First-principles data

[HSE06//r2SCAN+rVV10] diamond(111), with one H on each top C atom, after adsorbing 13.7 H per nm², reaction 1/2 H2(g) → H(surface), surface unit cell of 0.88 nm² (remark: r2SCAN+rVV10 missed its lab check on metals; a rebuilt layer, which a real surface needn't reach): mean ΔE_rxn from zero up to this coverage = 0.08 eV, avg. reaction energy, initial coverage 9.1 nm⁻², final coverage as stated = -0.48 eV